| crystal | system | theory | remark | result |
|---|---|---|---|---|
| Si(100)-(2×1) surface made up of H–Si–Si–NH2 dimers with all NH2 groups on one side of the row | band of the rock of NH2 bonded to Si (4 modes per cell) at the reacting site before the step N-H* + HfCl4 → N-HfCl3* + HCl, in-plane cell area of 1.2 nm² | r2SCAN+rVV10 | not checked against measurements; this method's intensities are noisy on Si and Ge, and weak ones by twofold or more | infrared intensity (per cell, field normal to the surface) 0.7 km/mol |
| (0001) surface of β-Si3N4 bearing 6.0 NH2 and 6.0 NH per square nanometer | band of the Si-N stretch of NH2 bonded to Si (mixed with the motion of the slab's own bonds; one mode per cell) at the reacting site before the step N-H* + SiMe3Cl → N-SiMe2Cl* + CH4, in-plane cell area of 1.5 nm² | rev-vdW-DF2 | not checked against measurements | infrared intensity (per cell, field normal to the surface) 20 km/mol |
| α-cristobalite SiO2(101) with 4.9 single silanols per nm² | band of the scissor of NH2 bonded to Hf (one mode per cell) at the reacting site after the step O-HfCl3* + NH3 → O-HfCl2(NH2)* + HCl (earlier: HfCl4 binds at O-H and loses Cl as HCl), 1.6 nm² cell | rev-vdW-DF2 | not checked against measurements; the product may have lower forms | infrared intensity (per cell, field normal to the surface) 7.4 km/mol |
| Ge(100)-(2×1) surface made up of H–Ge–Ge–OH dimers with all OH groups on one side of the row | band of the Ge-H stretch of GeH bonded to three Ge (one mode per cell) at the reacting site after the step O-H* + Hf(NMe2)4 → O-Hf(NMe2)3* + HNMe2, in-plane cell area of 1.3 nm² | rev-vdW-DF2 | not checked against measurements; the product may have lower forms | infrared intensity (per cell, field normal to the surface) 12 km/mol |
| hydroxylated alpha-Al2O3 (0001) carrying 15.3 × 10¹⁴ bridging OH/cm² | band of the O-H stretch of OH bonded to two Al (the higher in wavenumber of 2 such; 7 modes per cell), in-plane cell area of 1.4 nm² | r2SCAN+rVV10 | not checked against measurements | infrared intensity (per cell, field normal to the surface) 92 km/mol |
| clean Si0.75Ge0.25(001)-2×1 | band of the scissor of SiH2 bonded to Si (mixed with the scissor of SiH2 bonded to two Si; one mode per cell) at the reacting site after the step Si2H6(g) → Si2H5* + H* (at the two atoms of one dimer (bare Si and bare Si)), in-plane cell area of 2.4 nm² | r2SCAN+rVV10 | not checked against measurements; this method's intensities are noisy on Si and Ge, and weak ones by twofold or more; the product may have lower forms | infrared intensity (per cell, field normal to the surface) 1.0 km/mol |
| hydroxylated monoclinic HfO2(-111), with 2.3 terminal OH and 2.3 bridging OH per nm² | band of the Hf-O stretch of OH bonded to Hf (mixed with the torsion of OH bonded to Hf; one mode per cell) at the reacting site before the step OH* + aniline → NHPh* + H2O, 1.3 nm² cell | r2SCAN+rVV10 | not checked against measurements | infrared intensity (per cell, field normal to the surface) 2.7 km/mol |
| AlN(10-10), with one NH2 on each top Al and one H on each top N | band of the symmetric C-H stretch of CH3 bonded to C (3 modes per cell) at the reacting site after the step N-H* + Hf(NEtMe)4 → N-Hf(NEtMe)3* + HNEtMe, 0.9 nm² cell | PBEsol | not checked against measurements; the product may have lower forms; rough, from few k-points | infrared intensity (per cell, summed over both in-plane directions) 110 km/mol |